monoclinic Ni3AgSn3 intermetallic (Cm, monoclinic) | DFT-LDA (remark: doubtful: it includes the strain energy of another functional's geometry) | E_f: -0.15 eV/atom
monoclinic Pt4Se5Te3 (Pm, monoclinic) | SevenNet-l3i5 (machine-learned potential) | E_f: -0.35 eV/atom
tetragonal LaNiSb2 (lanthanum nickel antimonide) (P4/nmm, tetragonal) | DFT (PBEsol) | E_f: -0.80 eV/atom
Nb3InN (Cmcm) | DFT (PBEsol) | E_f: -0.58 eV/atom